Simulation summary

[r2SCAN+rVV10] Rb₂SiS₄ (#12): Vzz(Si) = -4.16 ×10²¹ V/m², Si quadrupolar asymmetry parameter ηQ = 0.31
[r²SCAN] MoRu₃ (#25): Vzz(Mo) = 2.71 ×10²¹ V/m², Mo quadrupolar asymmetry parameter ηQ = 0.72, modulus of the molybdenum nuclear quadrupole coupling e²Qq/h = 1.44 MHz, highest Mo NQR frequency = 0.400 MHz
[r²SCAN] ZrFe₄As₂ (#136): Vzz(Zr) = -1.18 ×10²¹ V/m², Zr quadrupolar asymmetry parameter ηQ = 0.92, modulus of the zirconium nuclear quadrupole coupling e²Qq/h = 5.01 MHz, highest Zr NQR frequency = 1.34 MHz, Vzz(Fe) = 2.57 ×10²¹ V/m², Fe quadrupolar asymmetry parameter ηQ = 0.76
[r²SCAN] CaZnSi₂O₆ (#15): Vzz(Ca) = 3.11 ×10²¹ V/m², Ca quadrupolar asymmetry parameter ηQ = 0.40, modulus of the calcium nuclear quadrupole coupling e²Qq/h = 3.07 MHz, highest Ca NQR frequency = 0.647 MHz, Vzz(Zn) = -9.46 ×10²¹ V/m², Zn quadrupolar asymmetry parameter ηQ = 0.03
[r2SCAN+U+rVV10] Mg₃CoBr₈ (#166): Vzz(Mg) = 0.143 ×10²¹ V/m², Mg quadrupolar asymmetry parameter ηQ = 0.37, modulus of the magnesium nuclear quadrupole coupling e²Qq/h = 0.689 MHz, highest Mg NQR frequency = 0.201 MHz, Vzz(Co) = 8.11 ×10²¹ V/m², Co quadrupolar asymmetry parameter ηQ = 0.00
[r²SCAN] Y₃Au₂Al₃ (#189): Vzz(Y) = 4.82 ×10²¹ V/m², Y quadrupolar asymmetry parameter ηQ = 0.71, Vzz(Al) = -1.85 ×10²¹ V/m², Al quadrupolar asymmetry parameter ηQ = 0.06, modulus of the aluminum nuclear quadrupole coupling e²Qq/h = 6.54 MHz, highest Al NQR frequency = 1.96 MHz
[r²SCAN] ZrFeIn₅ (#123): Vzz(Zr) = -1.56 ×10²¹ V/m², Zr quadrupolar asymmetry parameter ηQ = 0.00, modulus of the zirconium nuclear quadrupole coupling e²Qq/h = 6.65 MHz, highest Zr NQR frequency = 2.00 MHz, Vzz(Fe) = 1.37 ×10²¹ V/m², Fe quadrupolar asymmetry parameter ηQ = 0.00
[r2SCAN+rVV10] C₃H₈MgN₂O₆ (#19): Vzz(Mg) = 0.45 ×10²¹ V/m², Mg quadrupolar asymmetry parameter ηQ = 0.15, modulus of the magnesium nuclear quadrupole coupling e²Qq/h = 2.16 MHz, highest Mg NQR frequency = 0.645 MHz
[r2SCAN+rVV10] YInTe₃ (#40): Vzz(Y) = -1.55 ×10²¹ V/m², Y quadrupolar asymmetry parameter ηQ = 0.87, Vzz(In) = 4.80 ×10²¹ V/m², In quadrupolar asymmetry parameter ηQ = 0.97, modulus of the indium nuclear quadrupole coupling e²Qq/h = 89.6 MHz, highest In NQR frequency = 13.7 MHz
[r2SCAN+rVV10] chromium(II) hydrazinium sulfate (#2): Vzz(Cr) = -2.87 ×10²¹ V/m², Cr quadrupolar asymmetry parameter ηQ = 0.55, modulus of the chromium nuclear quadrupole coupling e²Qq/h = 10.4 MHz, highest Cr NQR frequency = 5.45 MHz, Vzz(S) = 1.67 ×10²¹ V/m², S quadrupolar asymmetry parameter ηQ = 0.53
[r2SCAN+rVV10] C10H18O4Pb (P-1): Vzz(Pb) = -24.5 ×10²¹ V/m², Pb quadrupolar asymmetry parameter ηQ = 0.41
[r²SCAN] Sc₃ZrB₈ (#191): Vzz(Zr) = 3.38 ×10²¹ V/m², Zr quadrupolar asymmetry parameter ηQ = 0.00, modulus of the zirconium nuclear quadrupole coupling e²Qq/h = 14.4 MHz, highest Zr NQR frequency = 4.31 MHz
[r2SCAN+rVV10] Ba₂IrSnN (#123): Vzz(N) = -5.82 ×10²¹ V/m², N quadrupolar asymmetry parameter ηQ = 0.00, modulus of the nitrogen nuclear quadrupole coupling e²Qq/h = 2.87 MHz, highest N NQR frequency = 2.16 MHz
[r2SCAN+rVV10] CuScSnTe₃ (#11): Vzz(Cu) = 1.21 ×10²¹ V/m², Cu quadrupolar asymmetry parameter ηQ = 0.36, modulus of the copper nuclear quadrupole coupling e²Qq/h = 6.41 MHz, highest Cu NQR frequency = 3.27 MHz, Vzz(Sc) = -1.10 ×10²¹ V/m², Sc quadrupolar asymmetry parameter ηQ = 0.00
[r²SCAN] Ba₂Cu₂US₅ (#12): Vzz(Ba) = -5.59 ×10²¹ V/m², Ba quadrupolar asymmetry parameter ηQ = 0.84, modulus of the barium nuclear quadrupole coupling e²Qq/h = 31.9 MHz, highest Ba NQR frequency = 17.7 MHz, Vzz(Cu) = 2.20 ×10²¹ V/m², Cu quadrupolar asymmetry parameter ηQ = 0.51
[r²SCAN] KAuZrS₃ (#11): Vzz(K) = -1.54 ×10²¹ V/m², K quadrupolar asymmetry parameter ηQ = 0.77, modulus of the potassium nuclear quadrupole coupling e²Qq/h = 2.24 MHz, highest K NQR frequency = 1.23 MHz, Vzz(Zr) = 4.46 ×10²¹ V/m², Zr quadrupolar asymmetry parameter ηQ = 0.87